Calculated properties

* trigonal SnSb<sub>11</sub> [P3m1], Ge<sub>Sn</sub> defect, 1/4 substitution: DFT (r2SCAN) unit cell dimension a 4.299 angstrom, unit-cell parameter c 23.37 angstrom, mean dopant–neighbour distance over the 6 closest atoms 3.067 angstrom, lattice volume change on a per-atom basis -0.465 %